Compound & Symmetry & Case & Method & Remark & Result \\
\hline
(110)-oriented Co2FeSi surface & F-43m & - & RPBE & - & DFT-RPBE adsorption energy E_ads of O -0.12 eV; DFT-RPBE adsorption energy E_ads of C 1.59 eV; RPBE adsorption energy of C relative to that of O 1.70 eV \\
(101)-oriented MnP-type MoAs surface & - & - & RPBE & - & DFT-RPBE adsorption energy E_ads of O -0.36 eV; DFT-RPBE adsorption energy E_ads of N -0.12 eV; RPBE adsorption energy of N relative to that of O 0.24 eV \\
(0001)-oriented AgHgAl surface & P-3m1 & slab: large & RPBE & relaxed again to a volume 9% larger than its try's & DFT-RPBE adsorption energy E_ads of O 2.86 eV \\
(11-1)-oriented Nd2Re3B6 surface & C2/c & - & RPBE & - & DFT-RPBE adsorption energy E_ads of O -1.48 eV; DFT-RPBE adsorption energy E_ads of C 0.98 eV; RPBE adsorption energy of C relative to that of O 2.46 eV \\
(001)-oriented Ag2Te2S surface & C2/m & - & RPBE & relaxed again to a c axis 28% longer than its try's & DFT-RPBE adsorption energy E_ads of O 1.76 eV \\
Li5Rh3In8 & Pm-3m & - & RPBE & - & DFT-RPBE adsorption energy E_ads of O -0.44 eV; RPBE adsorption energy of CO -1.32 eV; energy of adsorption of O minus that of CO using the Hammer–Hansen–Nørskov revised PBE (RPBE) functional 0.87 eV \\
(001)-oriented Pd5AgAu3In surface & P4/nmm & - & RPBE & - & DFT-RPBE adsorption energy E_ads of O 2.60 eV; RPBE adsorption energy of OH 1.04 eV; energy of adsorption of O minus that of OH using the Hammer–Hansen–Nørskov revised PBE (RPBE) functional 1.56 eV \\
(0001)-oriented LiCu3 surface & P6_3/mmc & - & RPBE & relaxed again to a volume 9% larger than its try's & DFT-RPBE adsorption energy E_ads of O 0.41 eV; RPBE adsorption energy of CO -0.54 eV; energy of adsorption of O minus that of CO using the Hammer–Hansen–Nørskov revised PBE (RPBE) functional 0.95 eV \\
(010)-oriented Mo3GaSi5 surface & Fmm2 & - & RPBE & - & DFT-RPBE adsorption energy E_ads of O -0.54 eV; DFT-RPBE adsorption energy E_ads of C 1.93 eV; RPBE adsorption energy of C relative to that of O 2.47 eV \\
(210)-oriented B27-TiB surface & - & - & RPBE & - & DFT-RPBE adsorption energy E_ads of O -2.19 eV \\
(001)-oriented Ac2Pd6Si surface & P4mm & - & RPBE & - & DFT-RPBE adsorption energy E_ads of O -0.85 eV; RPBE adsorption energy of CO -1.17 eV; energy of adsorption of O minus that of CO using the Hammer–Hansen–Nørskov revised PBE (RPBE) functional 0.32 eV \\
(301)-oriented Pt8Al surface & I4/mmm & - & RPBE & - & DFT-RPBE adsorption energy E_ads of O 0.82 eV \\